First-principles data

Compound  Space group  System  Functional  Remark  Energy of substitution [eV]
rhombohedral bismuth selenide  R$\bar{3}$m, rhombohedral  substitutional Be impurity at the Bi site, 1 of 14 replaced  HSE06+D3(BJ)  doubtful: it includes the strain energy of another functional's geometry  0.93
γ′-trinickel aluminide  -  substitutional Pb impurity at the Ni site, 1 of 24 replaced  hybrid DFT (HSE06)  doubtful: the cell isn't fully relaxed  2.57
chromium cobalt germanide (CrCoGe)  P6$_{3}$/mmc, hexagonal  substitutional As impurity at the Ge site, 1 of 12 replaced  MACE-MPA-0 (machine-learned potential)  -  0.08
LiCdPSe4  I-4  Mg substituting for Li, 1 in 5  optB88-vdW  doubtful: it includes the strain energy of another functional's geometry  0.66
intermetallic TiPt$_{2}$Ga  Pmmn, orthorhombic  substitutional Zn impurity at the Ga site, 1 of 8 replaced  hybrid DFT (HSE06)  -  0.10
lanthanum zirconium germanide (LaZrGe)  I4/mmm, tetragonal  substitutional Sn impurity at the Ge site, 1 of 10 replaced  hybrid DFT (HSE06)  doubtful: it includes the strain energy of another functional's geometry  0.36
Hf3Ge  P1  Si substituting for Ge, 1 in 8  DFT (PBEsol)  -  -0.14
A15 CoV$_{3}$  -  substitutional Ge impurity at the Co site, 1 of 8 replaced  r2SCAN+rVV10  -  -0.52
A15 Nb3Al  Pm-3n  Ni substituting for Al, 1 in 8  DFT (r2SCAN)  -  0.65
intermetallic AgZn$_{2}$Ga  P4/mmm, tetragonal  substitutional Cu impurity at the Zn site, 1 of 16 replaced  PET-OMat-S (machine-learned potential)  -  -0.03
tiemannite (mercury selenide)  -  substitutional Cu impurity at the Hg site, 1 of 16 replaced  PET-OMAD-S (machine-learned potential)  -  0.43
intermetallic PdIn  Pm$\bar{3}$m, cubic  substitutional Ru impurity at the In site, 1 of 16 replaced  DFT (r2SCAN)  -  2.15